Within r2SCAN+D3(BJ), alpha-CF4 [C2/c] is found to have an electron band mass of 0.67 m_0.
Within DFT (r2SCAN), In3Al2PSb4 [C2] (-3% biaxial strain in the (001) plane) (remark: doubtful: two programs disagree under PBEsol) is found to have an electron band mass of 0.16 m_0.
Within HLE16, SnC2N2Te2 [P-1] (remark: doubtful) is found to have an electron band mass of 1.42 m_0.
Within MS0, GeClF3 [Cmc21] (at 3 GPa) is found to have an electron band mass of 0.61 m_0.
Zn3STe2 [P3m1] (-0.5% [1-100] uniaxial strain) was studied in hybrid DFT (HSE06), where its electron band mass equals 0.18 m_0.
Within rVV10, C8H7BrO2 [P-1] (at 8 GPa) is found to have an electron band mass of 3.32 m_0.
IrLi2CuH6 [P-3m1] was studied in DFT (PBEsol), where its electron band mass equals 0.52 m_0.
Na4Ag2I5Cl [C2/m] was studied in hybrid DFT (HSE06), where its electron band mass equals 0.27 m_0.